ωB97M-V/SMD//B3LYP-D4 run on aqueous cleavage of the Si-H bond of Si-H at a corner of a ten-atom cage cut from silicon and capped with H, as on a (111) face (a cluster model of silicon) by water (helped by NH3), associative attack at 1 molar etchant, with 3 more water molecules included explicitly (remark: this method missed its lab check; the change with temperature is unreliable) finished: Gibbs free energy of activation ΔG‡ at 80 °C for the greatest climb from the reactants or any previously reached minimum = 126.4 kJ/mol, common logarithm of the transition-state theory (TST) rate per bond per second in 1 molar etchant at 80 °C = -5.8
optB86b-vdW on r2SCAN geometries run on Re [P6_3/mmc, hexagonal], vacancy-assisted Pd migration, Re-site substitutional–vacancy pair, vacancy also on the Re site (remark: the same calculation in r2SCAN missed its lab check on differences between solutes) finished: activation energy of diffusion with equilibrium vacancies = 5.06 eV, E_a for diffusion at constant c_v = 1.72 eV
r2SCAN ΔSCF run on a-In-Ga-O (cation ratio In:Ga = 2:1), Ga atom (with a share of the trapped electrons; neighbours O at 1.86, 1.88 and 1.89 Å; nearest metal In at 2.86 Å; 1.56 Å from the defect) at an O vacancy (charge 0; the missing O was bonded to 2 In and 1 Ga; nearest metals Ga at 1.6 Å, In at 1.9 Å, In at 2.6 Å, Ga at 3.1 Å and In at 3.6 Å) (remark: not checked against measurements; a learned potential made the glass) finished: Ga 2p core-level binding energy shift relative to the Ga average in the defect-free film = -0.55 eV
r2SCAN+rVV10 run on hydroxylated alpha-Al2O3 (0001) carrying 15.3 × 10¹⁴ bridging OH/cm², band of the bend of OH bonded to two Al (the 2nd highest in wavenumber of 4 such; one mode per cell) at the reacting site after the step O-SiMe3* + ZnEt2 → O-ZnEt* + SiMe3Et (earlier: SiMe3(NMe2) binds at O-H and loses NMe2 as HNMe2), cell area 1.4 nm² (remark: not checked against measurements; the product may have lower forms) finished: IR intensity per cell with the field normal to the surface = 33 km/mol